First-principles data

crystal, symmetry, case, functional, mean Fermi velocity v_F [×10⁵ m/s]
Ru₃Y₂Ge₅, "Ibam, #72", "r²SCAN geometry, c < a < b setting", PBEsol, 3.35
Al₂PtLi, "Fm-3m, #225", geometry optimized at the r²SCAN level, r2SCAN+SOC, 10.7